crystal	space group	case	method	remark	calculated band gap [eV]
Fe3Zn	P4/mmm, no. 123	-	DFT (PBEsol)	doubtful: it relaxed to a cell whose proportions differ from the given one's by over 8%	0.00
LaMo2Si2C	P4/mmm, no. 123	+2.4% uniaxial strain along [110]	r2SCAN+SOC	-	0.00
Sr2Hf3O8	C2/m, no. 12	at 1.5 GPa	DFT (PBEsol)	-	4.21
NbGaN2	P3m1, no. 156	-	r2SCAN meta-GGA	-	0.00
Y2TeSeF2	C2/m	+0.5% biaxial strain in the (010) plane	DD-RSH-CAM	-	1.90
SrCd2Al3	P6/mmm	-	BEEF-vdW	-	0.00
Sc2GaN3	P3m1	-	HISS	-	4.25
MgCd2HgSSe3	Pm	-	evGW0@PBEsol	-	1.26